Simulation summary

With PBEsol, we obtain for baddeleyite-type (P21/c) Hf0.5Zr0.5O2 with Sn substituting 6.25% of the cations and uncompensated vacancies on 1.56% of the O sites (zero pressure, one Hf15Zr15Sn2O63 SQS) (remark: not checked against measurements) an energy referenced to the polar Pca21 structure of -41.4 meV per formula unit.

With CCSD(T)//ωB97X-D3(BJ), we obtain for the reaction TiF2(NH2)(g) + e⁻ → TiF2⁺(g) + NH2(g) + 2e⁻ (remark: not checked against measurements) a thermodynamic threshold energy at 0 K of 12.13 eV.

Calculations on removal of one neutral CO fragment from the free MnH(CO)3⁻ ion to leave MnH(CO)2⁻ with ωB97M-V//ωB97X-D3(BJ) (remark: not checked against measurements; spin-contaminated) yield a reaction energy for dissociation at 0 K of 0.96 eV.

Calculations on a surface Hf atom (bonded to 5 O; 1.6 Å below the adsorbate-free surface's top heavy atom) beside the adsorbed product of the step O-H* + (O)2Hf(NEtMe)2* → (O)3Hf(NEtMe)* + HNEtMe (earlier: Hf(NEtMe)4 binds at O-H and loses NEtMe as HNEtMe, then the grafted group loses NEtMe as HNEtMe to another O-H) on hydroxylated m-HfO2(-111) slab with 2.3 singly coordinated and 2.3 bridge-bonded OH groups per nm² of surface (adsorbate coverage of 0.76 per nm²) with r2SCAN on r2SCAN+rVV10 geometries (remark: the product may have lower forms) yield a Bader charge on Hf in the ground state of 2.57 e and a Hf Bader charge (core-hole state, incl. hole charge) of 2.71 e.

With r2SCAN on HSE06 geometries, we obtain for Al on Si's site in β-Si3N4 (space group P63/m) (charge 0, spin 1/2, about Cs symmetry, nucleus: Si with 4 N at 1.72 to 1.77 Å, 1.77 Å from the atom with the most spin, mean of 2 alike) (remark: the isotropic part lacks core polarization) an isotropic ²⁹Si hyperfine parameter A_iso of 22.9 MHz and a ²⁹Si anisotropic hyperfine parameter b (with A∥ = a + 2b) of 0.21 MHz.

Calculations on the aqueous-phase reaction SiH2(OH)-Si(GeH3)3 + H2O (Si–Si cleavage, SiGe cluster model) (adduct-free direct route in pure H₂O, 3 explicit waters in addition to the reactants) with ωB97M-V/SMD//B3LYP-D4 (remark: this method missed its lab check; in ωB97M-V/SMD it lies below a neighboring minimum, so is no barrier from that side) yield a Gibbs free energy of the second transition state (H transfer) relative to the separated reactants at 25 °C of 58.0 kJ/mol.

With r2SCAN+rVV10, we obtain for the reaction Ge-O + H2O → Ge-OH + H-O of one molecule with one Ge-O bond in GeO2 with an amorphous structure (breaking one 1.75 Å bond, chosen for its low saddle-point energy, between an attacked Ge with 4 O ligands and a leaving O linking 2 Ge at an angle of 126°) (remark: barely checked against measurements; a learned potential made the glass; probably about 0.2 eV too low, to judge by coupled cluster on molecules) a TS energy (relative to the isolated molecule and bare glass) of -0.13 eV and an Ea (from the molecule's lowest state next to the bond) of 0.65 eV.

With r2SCAN, we obtain for a substitutional Ta impurity in diamond-cubic Ge (space group Fd-3m) (lowest-energy configuration for each charge state) a ΔV_rel (q = -1, EF = EV) of 9.7 Å3, a relaxation volume for q = -1, EF at the CBM of 2.3 Å3, a strain derivative of the defect formation energy, dE_f/dε, for biaxial tension in the (001) plane, q = -1, EF at the VBM of -57 meV/% and a dE_f/dε (uniaxial stress ∥ [110], tensile ε > 0, q = -1, EF = E_VBM) of -28 meV/%.

Calculations on aqueous [SiF(OH)4]⁻ (trigonal bipyramidal, singlet) with ωB97M-V/SMD//B3LYP-D4 with no outer waters yield a Si–F Wiberg BO of 0.45, a lowest Si–OH Wiberg bond index of 0.58 and a largest Wiberg index between silicon and any coordinated OH⁻ of 0.68.

Calculations on the gas-phase dissociative ionization e⁻ + Zr(OMe)4(CO) → Zr(OMe)4⁺ + CO + 2 e⁻ with r2SCAN-D4//ωB97X-D3(BJ) (remark: not checked against measurements) yield a thermodynamic threshold energy at 0 K of 8.77 eV.

With HSE06 on r2SCAN geometries, we obtain for an O atom (neighbours Zn at 2.01 Å (which has 4 O), Zn at 2.03 Å (5 O), In at 2.05 Å (4 O), In at 2.25 Å (4 O); 2.44 Å from the defect) at an O vacancy (charge 0; the missing O was bonded to 4 In; nearest metals In at 1.7 Å, In at 1.8 Å, In at 2.5 Å, Zn at 2.9 Å and In at 2.9 Å) in indium zinc oxide (amorphous, 1 In per 2 Zn) (remark: such values missed their lab check; a learned potential made the glass; includes a lasting rearrangement of the glass) a ¹⁷O C_Q of 3.68 MHz and an electric field gradient asymmetry parameter of 0.33.

Calculations on CCN/Rh(111) with optB88-vdW//rev-vdW-DF2 (remark: the same calculation in rev-vdW-DF2 missed its lab check) yield a formation energy referenced to gas-phase CH4, NH3 and H2 of 3.62 eV.

Calculations on the etch step *CuF + *F → CuF2(g) (the Cu is an adatom, and takes F from the terrace) on Cu(100) with its terrace covered by 1.0 F per nm² (1.01 nm² supercell) with r2SCAN+rVV10 (remark: not checked against measurements; the open-shell product is less sure) yield a ΔE_rxn (to separated products) of 3.34 eV and a desorption energy of the volatile product of 3.46 eV.

With PBE0-D3(BJ)//ωB97X-D3(BJ), we obtain for gaseous NCl2⁻ (triplet, in loosely held pieces, anion of: nitrogen dichloride) an electronic energy of the singlet state with respect to the triplet state of 0.34 eV.

With ωB97M-V/C-PCM//B3LYP-D4, we obtain for the aqueous cleavage of the Si-O bond of Si(CH2NH2)(OH)2-OSiH3 (a cluster model of a low-k film or a silane's monolayer) by HF with H3O⁺ (3 extra explicit H2O, [preassociated etchant] = 1 M, associative mechanism) (remark: this method missed its lab check; the change with temperature is unreliable) a base-10 logarithm of the per-bond Eyring rate in s⁻¹ at 80 °C and a pre-associated etchant concentration of 1 mol L⁻¹ of 8.9.

With r2SCAN+rVV10 on rev-vdW-DF2 geometries, we obtain for an ordered monolayer of the phosphonic acid C12H27O3P (R-PO(OH)2 → RPO3H* + H*, R = dodecyl, H* on a surface anion) on bare wurtzite ZnO(10-10) (2.39 molecules per nm², 2 per cell) (remark: this kind of calculation missed its lab check; such changes were mostly too negative) a surface-dipole contribution to the work function change on coating (vacuum-level step, no band bending) of -0.39 eV.

Calculations on Si–C scission (cluster: Si(OSiH3)(OH)2-CH3, model for: low-k OSG, etchant: aq. OH⁻) (explicit solvation by 3 further H2O, 1 mol dm⁻³ etchant, by an associative mechanism) with ωB97M-V/SMD//B3LYP-D4 (remark: this method missed its lab check; B3LYP-D4 and ωB97M-V disagree, so the saddle may be misplaced) yield a gas-phase electronic contribution to the activation free energy at 25 °C of 115.2 kJ/mol, a continuum solvation contribution to the Gibbs energy of activation at 25 °C of 14.5 kJ/mol, a ZPE correction to the activation free energy at 25 °C of -4.4 kJ/mol, a ΔH‡_thermal (25 °C, excl. ZPE) of -0.1 kJ/mol and a −TΔ‡S (25 °C) of 0.3 kJ/mol.

With r2SCAN, we obtain for Pca2₁ HfO2 with Ga on 12.5% and Nb on 12.5% of the cation sites (σ = 0, Hf24Ga4Nb4O64 SQS (one configuration), monodomain, direction 1 = longest axis, direction 3 = +P defined from the fluorite structure) (remark: not checked against measurements) a C11 of 127 GPa, a C22 of 339 GPa, a C33 of 358 GPa, a C23 of 104 GPa, a C13 of 9 GPa and a C12 of 34 GPa.

Calculations on the Ag interstitial in alpha-Al2O3 (under the most favourable growth conditions for the dopant, Δμ_Ag = 0 eV relative to the elemental phase) with r2SCAN with HSE06 band edges (remark: a lower state may be missing; not checked against measurements) yield a formation energy in the 0 charge state with the Fermi level at the valence band maximum of 12.30 eV, a formation energy in the -1 charge state with the Fermi level at the valence band maximum of 18.69 eV, a formation energy in the -2 charge state with the Fermi level at the valence band maximum of 27.20 eV and a formation energy in the -3 charge state with the Fermi level at the valence band maximum of 35.53 eV.

Calculations on the reaction C2H4(g) → C2H4* (addition to dangling bonds; one C atom bonds to the bare site) at a bare Si atom on otherwise H-covered 4H-SiC(11-20) (H bonded to a neighbouring C, A = 1.07 nm² per cell) with HSE06-D3(BJ)//r2SCAN+rVV10 (remark: not checked against measurements) yield an energy change on going from the separated reactants to the product of -1.17 eV.

With harmonic transition-state theory on r2SCAN+rVV10//rev-vdW-DF2, we obtain for the reaction TaCl* → Ta* + Cl* on N-terminated ε-TaN(10-11) (remark: the same calculation in rev-vdW-DF2 missed its lab check on barriers) a log10 of the forward rate constant in s⁻¹ at 200 °C of 3.9, a log10 of the forward rate constant in s⁻¹ at 300 °C of 5.3, a log10 of the forward rate constant in s⁻¹ at 400 °C of 6.4 and a lg(k_rev/s⁻¹) at 300 °C, site-normalised, unit coverages of 10.5.

Calculations on the reaction TaCl5(g) + 9/2 SiH4(g) → TaSi2(s) + 5/2 SiCl2(g) + 9 H2(g) with ωB97M(2) with measured sublimation enthalpies and rev-vdW-DF2's formation energy of the solid (remark: the same calculation in ωB97M-V missed its lab check) yield a heat of reaction at 298 K (ΔH) of 1.80 eV.

With RPBE + a Boltzmann size-effect model, we obtain for cubic Laves phase ZrMo2 (Fuchs–Sondheimer p = 0, no grain-boundary scattering, averaged over orientations) (remark: not checked against measurements; its bulk resistivity comes from a calculation that missed its lab check) an electrical resistivity at T = 295 K for a square cross-section interconnect line with 5 nm width of 37.2 μΩ-cm, an electrical resistivity at T = 295 K for a square cross-section interconnect line with 10 nm width of 25.2 μΩ-cm, an electrical resistivity at T = 295 K for a square cross-section interconnect line with 20 nm width of 19.1 μΩ-cm and an electrical resistivity at T = 295 K for a square cross-section interconnect line with 50 nm width of 15.6 μΩ-cm.

With B2GP-PLYP-D3(BJ)//ωB97X-D3(BJ), we obtain for gaseous GaMePh (name: methyl(phenyl)gallium) (remark: not checked against measurements) a vertical ionization potential of 6.91 eV, an adiabatic ionization energy (AIE) of 5.77 eV, a vertical electron affinity (VEA) of 0.76 eV, an EA (adiabatic) of 1.22 eV and a vertical electron detachment energy of the anion of 1.59 eV.